compound, symmetry, system, theory, result
RuPdSi4, "R-3m, No. 166", "Al-for-Si substitution (4-fold site), 25% Al doping", HSEsol, D(E) averaged from about 0.4 eV below to about 0.4 eV above E_F 0.403 states/eV per atom
Zr3Ni4Si4, "Immm, No. 71", "Hf-for-Zr substitution (12-fold site), sublattice concentration 1/9", HSE03, D(E) averaged from about 0.4 eV below to about 0.4 eV above E_F 0.294 states/eV per atom
HfZr3NbS10, "P3m1, No. 156", "Se-for-S substitution (site 7 of 10), sublattice concentration 1/30", r2SCAN+D3(BJ), D(E) averaged from about 0.4 eV below to about 0.4 eV above E_F 0.197 states/eV per atom
ScNi4Ga, "F-43m, No. 216", "Co-for-Ni substitution, sublattice concentration 1/16", r2SCAN+rVV10, D(E) averaged from about 0.4 eV below to about 0.4 eV above E_F 0.752 states/eV per atom
ordered In0.5Ga0.5Se, "P4/mmm, No. 123", -, HSE06, D(E) averaged from about 0.4 eV below to about 0.4 eV above E_F 0.343 states/eV per atom
Fe2CoGe, "F-43m, No. 216", -, PBEsol, D(E) averaged from about 0.4 eV below to about 0.4 eV above E_F 0.648 states/eV per atom; degree of spin polarisation around E_F -0.43 %; maximum spin magnetic moment on a single atom 2.616 μB
Ca3ZnAl3Ge2, "P-62m, No. 189", "neutral Ca vacancy, 27 atoms/cell", HSE06, D(E) averaged from about 0.4 eV below to about 0.4 eV above E_F 0.202 states/eV per atom
TiCuGa, "P-62m, No. 189", -, PBEsol, D(E) averaged from about 0.4 eV below to about 0.4 eV above E_F 0.636 states/eV per atom
MnFeCo2Ni4, "P4mm, No. 99", -, PBEsol, D(E) averaged from about 0.4 eV below to about 0.4 eV above E_F 1.134 states/eV per atom; degree of spin polarisation around E_F -1.19 %; maximum spin magnetic moment on a single atom 2.814 μB
Co4GaAl3, Pmmm, "Ge substituting for Al (site 2 of 2), 1 in 12", rev-vdW-DF2, D(E) averaged from about 0.4 eV below to about 0.4 eV above E_F 0.593 states/eV per atom
SrCu4As2, "P42/mnm, No. 136", "neutral Sr vacancy, 28 atoms/cell", r²SCAN, D(E) averaged from about 0.4 eV below to about 0.4 eV above E_F 0.291 states/eV per atom
In6As5Sb, "P-1, No. 2", "neutral antisite In on the As sublattice (site 2 of 3), 24 atoms/cell", HSE06, D(E) averaged from about 0.4 eV below to about 0.4 eV above E_F 0.344 states/eV per atom